Simulation summary

crystal; space group; case; theory; remark; result
Ga7AlAs8; F-43m, No. 216; ruthenium incorporated on the gallium sublattice (Ru_{Ga}), an ordered alloy, on the 4a site with 4 As neighbours at a mean 2.46 Å; DD-RSH-CAM; -; "dNN(Ru–As) at q = -2 2.42 Å; ruthenium displacement from the lattice site in the -2 charge state 0.01 Å"
amorphous indium gallium oxide with an atomic In:Ga ratio of 2:1; -; "In atom (with a share of the trapped electrons; neighbours O at 2.16, 2.25, 2.25 and 2.27 Å; nearest metal In at 2.86 Å; 1.89 Å from the defect) at an O vacancy holding one H (charge -1; as H on metal; the missing O was bonded to 3 In and 1 Ga; nearest metals In at 1.9 Å, Ga at 2.1 Å, In at 2.1 Å, In at 2.6 Å and In at 3.3 Å)"; HSE06 ΔSCF on r2SCAN geometries; "not checked against measurements; a learned potential made the glass; the structure isn't a minimum in HSE06; it may ionize in a larger cell; metals trap two of the electrons, and in HSE06 such forms are almost never as stable as charge +1; without the cell's charged background, about 0.2 eV higher per unit of positive charge"; ΔEB(In 3d) with respect to the pristine-film In average -0.45 eV
a-La2O3/a-HfO2 interface with a nearby oxygen vacancy; -; 1.2 Å into the amorphous HfO2 from interface 2, at a site bonded to 3 Hf + 1 La; TASK; "one site in one model; a lower structure may be missing; the same calculation in HSE06 missed its lab check"; (+2/0) charge transition level above the a-La2O3 VBM 3.76 eV
wurtzite AlN; -; yttrium incorporated on the aluminum sublattice complexed with magnesium incorporated on the aluminum sublattice (Y_{Al}–Mg_{Al}), charge +1, spin 1, about C1 symmetry, nucleus: Al with 4 N at 1.86 to 1.90 Å, 3.66 Å from the atom with the most spin; r2SCAN on HSE06 geometries; the isotropic part lacks core polarization; "²⁷Al Fermi contact coupling A_iso -12.3 MHz; axial part b of the aluminum-27 hyperfine interaction (A∥ = A_iso + 2b) 0.29 MHz"
hydroxylated monoclinic HfO2(-111), with 2.3 terminal OH and 2.3 bridging OH per nm²; -; "band of the antisymmetric Ti-Cl stretch of Cl bonded to Hf and Ti (mixed with the antisymmetric Hf-O stretch of OH bonded to two Hf; one mode per cell) at the reacting site after the step O-H* + TiCl4 → O-TiCl3* + HCl, 1.3 nm² cell"; r2SCAN+rVV10; "the product may have lower forms; less sure, as it couples to atoms that were held"; relative contribution of the named vibration to the band 62 %
a bilayer of ZrSSe (S-Zr-Se from the bottom) on GaSe in AbbA CbA stacking; -; sites lettered from the bottom, anions in capitals, strained to a common lattice; HSE06 on r2SCAN+rVV10 geometries; not checked against measurements; "VB maximum position w.r.t. the vacuum above the slab (at 0.18 of the Γ→K segment) -6.289 eV; VBM weight on layer 1 from the bottom 88 %; VBM weight on layer 2 from the bottom 12 %; M-point conduction-band minimum (CBM) measured from the upper-surface vacuum level -5.031 eV; layer 1 contribution to the CBM (layers counted from the bottom) 1 %; layer 2 contribution to the CBM (layers counted from the bottom) 99 %"
hydroxylated anatase TiO2(001), with 4.7 terminal OH per nm²; -; "O atom (in C11H19O2Ti; bonded to H and Ti, and to Ti of the surface) of the adsorbed product of the step O-Ti(C5Me5)(OMe)2* + H2O → O-Ti(C5Me5)(OH)(OMe)* + MeOH (earlier: Ti(C5Me5)(OMe)3 binds at O-H and loses OMe as MeOH), coverage 0.78 per nm²"; r2SCAN ΔSCF on r2SCAN+rVV10 geometries; "not checked against measurements; the real surface's full reconstruction is left out; the product may have lower forms"; "O 1s CLS relative to O coordinated to 2 H in an isolated H2O molecule -2.34 eV; initial-state part of BE(O 1s) − BE(1s of O bonded to 2 H in H2O gas) 1.36 eV; electronic relaxation part of the oxygen 1s XPS shift, referenced to O attached to 2 H in H2O vapour -3.70 eV"
hexagonal La2O3; P-3m1, No. 164; hafnium incorporated on the lanthanum sublattice complexed with hafnium incorporated on the lanthanum sublattice (Hf_{La}–Hf_{La}), charge -1, spin 1/2, about C1 symmetry, nucleus: La with 7 O at 2.31 to 2.79 Å, 3.84 Å from the atom with the most spin; r2SCAN on HSE06 geometries; "this charge is never the stable one; the cell is far too small for this state; the isotropic part lacks core polarization"; "¹³⁹La isotropic hyperfine coupling constant 19.8 MHz; lanthanum-139 axial hyperfine parameter b (with A∥ = a + 2b) -0.36 MHz"
interstitial O near the interface of amorphous Al2O3 on bixbyite In2O3(001); -; 2.7 Å into the amorphous Al2O3 from interface 2, bonded to 1 Al + 1 In + 1 O at charge +2, bonded to 2 Al + 2 In at charge -2; DFT-r2SCAN; "one site in one model; shallow levels aren't counted; the defect moves or rebonds away from this site; its depth differs with its charge"; "thermodynamically stable charge state q at EF = Ev of bixbyite In2O3 2 e; charge state of lowest formation energy with EF at the CBM of In2O3 in the bixbyite structure -1 e"
added Au atom in a-Al2O3; -; charge +3, Fermi level at mid-gap, mean over cells' lowest sites; DD-PBE0 on r2SCAN geometries; "not checked against measurements; a learned potential made the glass"; dissolution energy with respect to a free Au atom 2.72 eV
a Si dangling bond (backed by two N and one O) with added S near the interface of SiO2 on Si3N4; -; 0.7 Å into the amorphous Si3N4 from interface 2; DFT-r2SCAN; "one site in one model; its depth differs with its charge; the site was built around H, so may be tight; a lower structure may be missing; not checked against measurements"; S binding energy with EF at the valence band edge of a-Si3N4 (free-atom reference, positive = bound) 2.14 eV
gaseous SiMe(SiH3); -; name: methyl(silyl)silicon; binary-encounter-Bethe (BEB) theory on G0W0 levels//ωB97X-D3(BJ); not checked against measurements; "total cross section for ionization by electron impact at 70 eV 12.2 Å²; total cross section for ionization by electron impact at 100 eV 11.2 Å²; total cross section for ionization by electron impact at 200 eV 8.20 Å²; total cross section for ionization by electron impact at 500 eV 4.52 Å²; total cross section for ionization by electron impact at 1000 eV 2.67 Å²"
monoclinic (P21/c) ZrO2 with Y on 6.25% of the cation sites and Nb on 6.25% of the cation sites; -; clamped to the polar phase's (001) plane at +2% biaxial strain, in its own lowest orientation, one quasi-random Zr28Y2Nb2O64 cell; HSE06 on r2SCAN+rVV10 geometries; not checked against measurements; "top of the occupied states relative to that of the polar orthorhombic Pca2_1 film, anion-aligned 0.04 eV; E_CBM − E_CBM(polar Pca21 film), aligned at the anions -0.10 eV"
Cu diffusion along the symmetrical [1-10] tilt boundary (Σ = 3, (111) boundary plane) in face-centred cubic Rh; -; -; DFT-PBEsol; the same calculation in r2SCAN missed its lab check; "vacancy-mediated migration barrier of substitutional Cu on Rh sites along [1-10], as an Cu–vacancy pair 1.60 eV; vacancy-mediated migration barrier of substitutional Cu on Rh sites along [11-2], as an Cu–vacancy pair 1.60 eV"
precursor complex in the gas-phase ligand metathesis of RhHCl2 with SiH4 giving RhH2Cl and SiH3Cl; -; triplet; ωB97X-D3(BJ); -; summed atomic spin populations Σρ_spin of the reactant 1 fragment 1.87
Co/Si-terminated CoSi(100) with one Co atom 0.9 Å below the surface replaced by H; -; H sits at the side of the vacancy, whose formation is included; r2SCAN+rVV10 on rescaled rev-vdW-DF2 geometries; "the same calculation in rev-vdW-DF2 missed its lab check on pure metals; the slab may have a lower magnetic state"; solute segregation energy (zero at the corresponding site 4.3 Å deep, negative where this site is more stable) -0.89 eV
p(2×2)-O on Ir(111) at a quarter monolayer in fcc hollows; -; "band of the bend of CH bonded to two C and Ru (mixed with the bend of OH bonded to two Ir; the 7th highest in wavenumber of 7 such; one mode per cell) at the reacting site after the step RuCp2 → C10H9Ru* + H* (RuCp2 dissociates at a C-H bond of a ring), 1.0 nm² cell"; rev-vdW-DF2; "such values missed their lab check in r2SCAN+rVV10; the product may have lower forms"; harmonic vibrational frequency 788 1/cm
ZnO (hexagonal, P63mc) with 2.78% P occupancy on the Zn site (1.2×10²¹ cm⁻³); -; periodic array of neutral dopants, at the undoped r2SCAN lattice, site symmetry m, no spin-orbit coupling; DFT-r2SCAN; "not checked against measurements; another form is close in energy, and other methods may prefer it"; "electron Fermi energy (EF − Ec) from the unperturbed host band structure at the same carrier concentration 1.216 eV; rigid-band density of states at the Fermi level of the undoped host at the same electron concentration 2e+21 per eV per cm³"
bixbyite In2O3; -; native oxygen interstitial (O_{i}), charge -2, C3 symmetry, local vibrational mode: the 2nd highest of 3, mostly of atoms other than the defect's O; PBEsol at r2SCAN's lattice; its lab check passed, but had no case like this; vibrational wavenumber in the harmonic approximation using a cell with 80 sites and a single k point 666 1/cm
transition state of the gas-phase reaction Ti(N(CH3)2)4 + Si(NH2)4 → Ti(N(CH3)2)3(NH2) + Si(NH2)3(N(CH3)2); -; "singlet path, step 2 of 2; second reactant: a molecular model of an amino group; surface modeled: silicon nitride"; ωB97X-D3(BJ); -; "d(Ti–N) for the bond broken by the reaction 2.42 Å; bond order (Mayer) of the Ti–N bond broken on going from reactants to products 0.28; d(Si–N) for the bond broken by the reaction 2.64 Å; bond order (Mayer) of the Si–N bond broken on going from reactants to products 0.13; Ti-N bond distance (bond that forms during the reaction) 2.00 Å; Mayer bond order of the Ti–N bond formed in the reaction 0.93"
wurtzite BeO; P6_3mc, No. 186; fluorine incorporated on the oxygen sublattice (F_{O}), net spin 1 μB at charge -2 and 0 μB at charge -3, in a metastable form at charge -3; DFT-HSE06; "one charge is never the lowest (negative U); such barriers missed their lab check, and real ones can be far lower"; "height of the crossing point above the initial-state minimum in the configuration coordinate diagram, electron capture at q = -2 0.24 eV; Eb (Marcus), electron capture, q = -2 0.17 eV"
amorphous gallium zinc oxide with an atomic Ga:Zn ratio of 1:5; -; "H atom (neighbours Ga at 1.64 Å (which has 3 O), Ga at 1.73 Å (3 O); nearest O at 2.31 and 2.55 Å) at an O vacancy holding one H (charge 0; as H on metal; the missing O was bonded to 2 Ga and 1 Zn; nearest metals Ga at 1.9 Å, Ga at 2.1 Å, Zn at 2.5 Å, Zn at 2.8 Å and Zn at 2.8 Å)"; DFT-r2SCAN; "a learned potential made the glass; it may ionize in a larger cell; this form is never the stable one in HSE06"; s-projected atomic spin population (PAW sphere) 0.002 electrons
α-Al2O3; R-3c; Ca on Al's site next to Hf on Al's site, charge -1, spin 1/2, about C3 symmetry, nucleus: Ca with 6 O at 2.09 to 2.29 Å, part of the defect, 2.83 Å from the atom with the most spin; r2SCAN on HSE06 geometries; -; "calcium-43 NQCC -4.04 MHz; spin density integrated over the atom's Voronoi cell 0.068 electrons"
InGaZnO4; P2/m; Hf on In's site next to a vacancy of Ga, with its cations ordered, on the In site with 6 O neighbours at a mean 2.19 Å, net spin 1 μB at charge -1 and 0 μB at charge -2; DFT-HSE06; -; "(−/2−) double acceptor level above the valence band 1.41 eV; (−/2−) double acceptor level below the conduction band 1.61 eV"
(Si, Sn):HfO2, antipolar orthorhombic Pbca, Si/(all cations) = 3.12%, Sn/(all cations) = 3.12%; -; stress-free, one quasi-random Hf30SiSnO64 cell; DFT (LDA); not checked against measurements; "smallest pseudocubic lattice constant 4.940 Å; intermediate pseudo-cubic cell parameter 4.999 Å; longest cell edge in the pseudocubic setting 5.159 Å"
amorphous HfF4; -; reaction HfH3* + F* + SiH4(g) → HfH4* + SiH3F(g) at a top Hf atom (originally bonded to 6 F), 1.39 nm² cell; HSE06-D3(BJ)//r2SCAN+rVV10; "not checked against measurements; includes a rearrangement of the surface; one site of one small amorphous model"; ΔE of ligand uptake 0.94 eV
AlH3(N(CH3)3) adsorbed on Al/Ir-terminated IrAl(110) precovered with 9.8 F per nm²; -; 1.02 nm² cell; rev-vdW-DF2; "the surface itself rearranges; a bond is so stretched that an adsorbate may be little more than its pieces; the layer rearranges into a lower form than its reference; it may split as it lands; the layer has a lower arrangement that the search missed; the search may have missed a lower arrangement of the layer; may include a further rebuilding of the surface"; longest Al-H bond length in the adsorbate 1.91 Å
AgCl(100) surface; -; reaction Ag* + Cl* + HBr(g) → AgBr* + HCl(g) at a top Ag atom (originally bonded to 4 Cl), 1.81 nm² cell; ωB97M-V//r2SCAN+rVV10; "not checked against measurements; the whole slab distorted, so it may not be the real surface"; ΔE of ligand uptake -0.31 eV
monoclinic ZrO2; P21/c; Pt on Zr's site, charge -3, spin 1/2, about C1 symmetry, nucleus: Pt with 4 O at 2.02 to 2.33 Å and 1 Zr at 2.79 Å, part of the defect and with the most spin; DD-PBE0 on HSE06 geometries; "transition-metal guests' couplings missed their lab check; this charge is never the stable one; much of the isotropic part may be the PAW potential's error; the orbital term is left out, and may be large"; isotropic hfcc for ¹⁹⁵Pt 1117 MHz
adsorbed layer of NH3 on Al-terminated Ni2Al3(10-11); -; 1.21 nm² cell; rev-vdW-DF2; -; "WF at 8.3 per nm² 2.43 eV; Δq_Bader per adsorbate (mean, negative for electron gain) at 8.3 nm⁻² -0.29 e"
Sr and Sn co-doped wurtzite GaN (16.7% and 16.7% of cation sites, respectively); -; stress-free, one quasi-random Ga32Sr8Sn8N48 cell, uniform polarization reversal through the layered hexagonal structure; r2SCAN+rVV10; "this method missed its lab check; real films switch at far lower fields"; "theoretical intrinsic coercivity from the steepest slope of the polarization-reversal path, forward 35.5 MV/cm; Ec,int from the path's maximum slope, backward direction 32.8 MV/cm"
surface site with coordination number 5 on α-AlF3(01-12); -; reaction Al(acnac)3* → Al vacancy + Al(acnac)3(g) (acnac = 4-iminopent-2-en-2-olate) at a top Al atom (originally bonded to 5 F), 1.92 nm² cell; rev-vdW-DF2//r2SCAN+rVV10; "not checked against measurements; a state may be metastable"; E_des(etch product) 3.68 eV